First-principles data

| formula | space group | case | experiment | method | calculated largest Eg near the Fermi energy [eV] | calculated energy gap between occupied and unoccupied states [eV] |
|---|---|---|---|---|---|---|
| moissanite-6H (SiC) | - | - | band gap 3.02 eV (6H, 298 K) | WC | 1.938 | 1.938 |
| monoclinic Al₂Sc₅N₇ | C2/m, #12 | carbon atom occupying a nitrogen lattice site (C_N) (site 3 of 4), x_C = 7.14% | - | DFT (r2SCAN) | 0.460 | 0.000 |